1. Sr₂YBiCu₂O₇ in Ima2, orthorhombic: DFT-r2SCAN electron density of states mass 1.6 m_e, effective density of conduction states at 300 K 5.1e+19 per cm³, distance to the next conduction band of its spin 0.02 eV, hole mass 0.71 m_e, hole density of states mass 3.0 m_e, effective density of valence states at 300 K 1.3e+20 per cm³
2. VHTeSe in R3m: r²SCAN+rVV10 electron density of states mass 2.7 m_e, effective density of conduction states at 300 K 1.1e+20 per cm³, distance to the next conduction band 0.57 eV, hole mass 1.4 m_e, hole density of states mass 3.0 m_e, effective density of valence states at 300 K 1.3e+20 per cm³
3. C₁₃H₁₅NO₆ in P1̄, triclinic: r²SCAN+rVV10 electron density of states mass 9.1 m_e, effective density of conduction states at 300 K 6.9e+20 per cm³, distance to the next conduction band 0.18 eV, hole mass 6.0 m_e, hole density of states mass 9.1 m_e, effective density of valence states at 300 K 6.9e+20 per cm³
4. Cs₂Ba(O₂)₂ in I4̄2d, tetragonal: DFT-r2SCAN electron density of states mass 3.8 m_e, effective density of conduction states at 300 K 1.9e+20 per cm³, distance to the next conduction band 0.30 eV, hole mass 11 m_e, hole density of states mass 16 m_e, effective density of valence states at 300 K 1.7e+21 per cm³